Calculated properties

Crystal  Symmetry  Case  Functional  Remark  Result
Ba3Mo2O7  I4/mmm  (001) facet, top layer O, then Ba  r2SCAN+U  -  direction-averaged surface stress (tensile positive) 1.1 N/m
AgMg2InSe4  I-42m  neutral vacant silver site, Ag-rich regime  r2SCAN+rVV10  -  defect formation energy 1.4 eV
Zr5Ge3N  P63/mcm  (0001) surface, ending in 2 Zr (out of Zr2N) over Zr3Ge3  DFT (r2SCAN)  -  work function φ 2.7 eV
CaV1.5Cr0.5O4  P21/c  random alloy  r2SCAN+U  -  mean first-shell distance R for V–O pairs 2.04 angstrom; mean first-shell distance R for Cr–O pairs 2.02 angstrom
half-Heusler TiFeSb  -  (100) facet, top layer half a layer of Fe, then TiSb  DFT (r2SCAN)  -  surface energy 1.6 J m-2
CsDyCdTe3  Cmcm  (010) surface, ending in half a plane of Cs over 2 Te, from the bulk band edges  r2SCAN+rVV10  4f levels left out  valence band maximum below the vacuum level 2.8 eV
Pd(SO4)2  C2/m  (010) surface, ending in 2 O over PdS2O4  r2SCAN+rVV10  -  direction-averaged surface stress (tensile positive) 0.2 N/m
SiO2  C222_1  fluorine-for-oxygen substitution, 8c site (0.16, 0.22, 0.95)  hybrid DFT (HSE06)  -  (+/0) thermodynamic transition level above the valence band edge 4.89 eV; donor ionization energy (+/0) 2.60 eV; acceptor ionization energy (0/-) 5.19 eV; (0/-) thermodynamic transition level below the conduction band edge 2.30 eV
spinel Mg2GeO4  -  vacant magnesium site, defect formation energy minimized over growth conditions  r2SCAN with HSE06 band edges  further charges may be stable  defect formation energy at mid-gap 2.87 eV
CdTe  -  indium-for-cadmium substitution adjacent to a gallium-for-cadmium substitution  hybrid DFT (HSE06)  -  association energy for Ga_Cd (q = +1) + In_Cd (q = +1) → (Ga_Cd-In_Cd) (q = +2) (isolated defects minus complex) -0.31 eV; association energy for Ga_Cd (q = +1) + In_Cd (q = +1) + 2 e⁻ → (Ga_Cd-In_Cd) (q = 0) (isolated defects minus complex) 0.02 eV
CdGa4As4S  R3m  N on S's site, in the growth that favours it most  r2SCAN with HSE06 band edges  -  defect formation energy at mid-gap 1.42 eV
MgCdO2  R3m  aluminum-for-magnesium substitution, defect formation energy minimized over growth conditions  r2SCAN with HSE06 band edges  -  defect formation energy at mid-gap -0.97 eV